Simulation summary

H2S adsorbed on amorphous Si3N4 with 4.3 NH2 and 4.3 NH per nm², coverage 0.86 per nm², intact | RPA+rSE@PBEsol//r²SCAN+rVV10 (remark: not checked against measurements; one small patch, and a learned potential made the glass; the surface is metastable, as it has a lower form) | E<sub>ads</sub> (negative for stable adsorption) -0.43 eV
OH on Si<sub>0.5</sub>Ge<sub>0.5</sub>(100)-(2×1):H, one H on every dimer atom, not dissociated, surface concentration 0.82E14 cm-2 | HSE06-D3//r²SCAN+rVV10 (remark: not checked against measurements; one random arrangement of the alloy; a bond of the surface opens) | E<sub>ads</sub> (negative for stable adsorption) -2.69 eV
MoF6 adsorbed on α-cristobalite SiO2(101) with 2.4 OSiMe3 and 2.4 OH per nm², coverage 0.61 per nm², intact | RPBE-D3//r²SCAN+rVV10 (remark: not checked against measurements; one of several forms of this termination) | E<sub>ads</sub> (negative for stable adsorption) -0.27 eV
NH<sub>3</sub> on GaN(10-10) with OH on all top Ga sites and H on all top N sites, one per site, not dissociated, surface concentration 1.01E14 cm-2 | HSE06-D3//r²SCAN+rVV10 (remark: not checked against measurements) | E<sub>ads</sub> (negative for stable adsorption) -0.53 eV